{"compound": "amorphous In-Ga-Zn oxide (In:Ga:Zn = 3:1:2)", "system": "O atom (bonded to 1 In and 3 Zn; 3.20 Å from the defect) at interstitial H (charge -1; as a hydroxyl; nearest metals Zn at 2.5 Å, Ga at 2.9 Å, In at 2.9 Å, Ga at 2.9 Å and In at 3.0 Å)", "method": "r²SCAN", "remark": "such values missed their lab check; a learned potential made the glass; it may ionize in a larger cell; metals trap two of the electrons, and in HSE06 such forms are almost never as stable as charge +1", "quadrupole coupling C_Q of ¹⁷O [MHz]": 2.96, "field-gradient asymmetry η": 0.41}
{"compound": "4H-silicon carbide", "system": "interstitial H, 4H polytype, charge 0, spin 1/2, about C3v symmetry, nucleus: Si with 4 C at 1.88 to 1.90 Å, 3.65 Å from the atom with the most spin, mean of 3 alike", "method": "r²SCAN on HSE06 geometries", "remark": "this charge is never the stable one; the isotropic part lacks core polarization", "isotropic ²⁹Si hyperfine coupling a [MHz]": -9.05, "axial ²⁹Si hyperfine coupling b (A∥ = a + 2b) [MHz]": -0.68}
{"compound": "SiCl4 adsorbate on a fluorinated wurtzite-type ZnO(10-10) slab, 11.9 F atoms/nm²", "system": "molecular adsorbate, areal density 0.75 nm⁻²", "method": "rev-vdW-DF2//r²SCAN+rVV10", "remark": "not checked against measurements; the surface is metastable, as it has a lower form; at best metastable, as a reacted form is lower in r2SCAN+rVV10", "adsorption energy (negative if bound) [eV]": -0.37}
{"compound": "the aqueous cleavage of the B-N bond of B(OH)2-NHB(NH2)2 (a cluster model of boron nitride) by F⁻", "system": "3 further explicit waters, etchant at 1 mol/L, an alternative to the lowest path found, associative path", "method": "PBE0-D3(BJ)/SMD//B3LYP-D4", "remark": "this method missed its lab check", "Gibbs energy barrier at 25 °C (largest rise from the reactants or any minimum reached first) [kJ/mol]": 79.3}
{"compound": "A15 Mo3Ge", "space_group": "Pm-3n", "method": "r²SCAN", "remark": "not checked against measurements", "ballistic conductance per area (across the (001) plane) [×10¹⁵ S/m²]": 0.820, "ballistic conductance per area (across the (110) plane) [×10¹⁵ S/m²]": 0.784, "ballistic conductance per area (across the (111) plane) [×10¹⁵ S/m²]": 0.784, "ballistic conductance per area (mean over all planes) [×10¹⁵ S/m²]": 0.797}
{"compound": "decomposition of adsorbed SiClF to adsorbed SiF and adsorbed Cl on the silicon-terminated (10-11) face of hexagonal MoSi2", "method": "harmonic transition-state theory on optB88-vdW//rev-vdW-DF2", "remark": "the same calculation in rev-vdW-DF2 missed its lab check on barriers; the surface itself rearranges", "log10 of the forward rate constant in s⁻¹ (200 °C)": 7.4, "log10 of the forward rate constant in s⁻¹ (300 °C)": 8.3, "log10 of the forward rate constant in s⁻¹ (400 °C)": 8.9, "log10 of the backward rate constant in s⁻¹ (300 °C, per site at unit coverages)": 6.5}
{"compound": "InGaZnO4 quenched into the amorphous state at 3 K ps⁻¹", "system": "O atom (bonded to 2 In and 1 Zn at 1.85 to 2.10 Å), defect-free, melt-quenched sample 5", "method": "r²SCAN with semicore states", "remark": "such values missed their lab check; a learned potential made the glass", "quadrupole coupling C_Q of ¹⁷O [MHz]": 4.32}
{"compound": "MnCl2(10-14)", "system": "reaction Mn* + 2 Cl* + TMEDA(g) → Mn vacancy + MnCl2(TMEDA)(g) (TMEDA = tetramethylethylenediamine) at a top Mn atom (originally bonded to 5 Cl), 1.58 nm² cell", "method": "ωB97M-V//r²SCAN+rVV10", "remark": "not checked against measurements", "overall reaction energy per atom removed [eV]": 0.92}
{"compound": "the gas-phase dissociative ionization e⁻ + Ru(C2Me2)(CO)4 → Ru(C2Me2)(CO)3 + CO⁺ + 2 e⁻", "system": "C2Me2: 2-butyne", "method": "ωB97M-V//ωB97X-D3(BJ)", "remark": "not checked against measurements", "thermochemical threshold energy at 0 K [eV]": 15.08}
{"compound": "gaseous Se(NMe2)", "system": "name: (dimethylamido)selenium", "method": "CCSD(T)//ωB97X-D3(BJ)", "remark": "not checked against measurements", "vertical ionization energy [eV]": 7.57, "adiabatic ionization energy [eV]": 7.59, "vertical electron affinity [eV]": 0.86, "adiabatic electron affinity [eV]": 1.50, "anion vertical detachment energy [eV]": 1.76}
{"compound": "NiCp2 adsorbed on Ni/Si-terminated NiSi(111) precovered with 2.6 Si per nm²", "system": "1.54 nm² cell", "method": "RPBE//rev-vdW-DF2", "remark": "the same calculation in rev-vdW-DF2 missed its lab check on clean surfaces", "adsorption energy (negative if bound) [eV]": -0.44, "change in adsorption energy from the clean surface (positive if weaker) [eV]": 0.23}
{"compound": "pre-reactive complex for the protonolysis reaction ScBr3 + CH3OH → Sc(CH3O)Br2 + HBr in the gas phase", "system": "singlet spin state", "method": "ωB97X-D3(BJ)", "H-Br distance (bond that the reaction forms) [Å]": 3.25, "H-Br Mayer bond order (bond that the reaction forms)": 0.00}
{"compound": "Heusler InNi2Sc", "system": "single-crystalline, (111) top surface, in-plane current with I ⟂ [10-1], specularity parameter p = 0 at all surfaces", "method": "r²SCAN + a Boltzmann size-effect model", "remark": "not checked against measurements; its bulk resistivity comes from a calculation that missed its lab check", "square-wire resistivity at 295 K (5 nm wide) [μΩ cm]": 34.6, "square-wire resistivity at 295 K (10 nm wide) [μΩ cm]": 24.2, "square-wire resistivity at 295 K (20 nm wide) [μΩ cm]": 19.2}
{"compound": "β-Si3N4(0001) with 6.0 NH2 and 6.0 NH per nm²", "system": "etch step (*N)2(*NH)SiF + COF2(g) → (*N)2SiF2 + *NH(COF) (COF2 breaking the Si-N back bond (to *NH)), 1.50 nm² cell", "method": "transition-state theory on ωB97M-V//r²SCAN+rVV10", "remark": "r2SCAN+rVV10 missed its lab check on barriers", "log10 of the rate of crossing the barrier in s⁻¹ (from the gas at 1 Torr, per free site, 25 °C)": -38.6, "log10 of the rate of crossing the barrier in s⁻¹ (from the gas at 1 Torr, per free site, 250 °C)": -22.1, "log10 of the rate of crossing the barrier in s⁻¹ (from the gas at 1 Torr, per free site, 600 °C)": -13.2, "log10 of the rate constant of crossing the barrier in s⁻¹ (from the adsorbed state, 25 °C)": -33.2, "log10 of the rate constant of crossing the barrier in s⁻¹ (from the adsorbed state, 250 °C)": -14.6, "log10 of the rate constant of crossing the barrier in s⁻¹ (from the adsorbed state, 600 °C)": -4.7}
{"compound": "gaseous trimethoxyborane (B(OMe)3)", "system": "C atom (bonded to 3 H and O; one of 3 alike), in the isolated-molecule limit", "method": "r²SCAN+rVV10", "bond length C-H [Å]": 1.09, "bond length C-O [Å]": 1.42}
{"compound": "O(2×2)/Ru(0001) surface with hcp-site O at 1/4 ML coverage", "system": "reacted MoCl5 (split into Cl4Mo (on Ru) and Cl (on Ru)), surface concentration Γ = 0.99 nm⁻²", "method": "r²SCAN on r²SCAN+rVV10 geometries", "remark": "other products may be lower", "work function with the adsorbate [eV]": 5.78}